Calculated properties

compound; space group; system; theory; remark; result
In3GaP3As; #6; -2.25% biaxial strain in the (001) plane; r2SCAN meta-GGA; without LO-TO splitting; top zone-centre optical mode 357 cm⁻¹
Ba2PbSnSe3S; #6; -; HSE06 hybrid DFT; -; θ_D from the mean sound velocity 169.9 K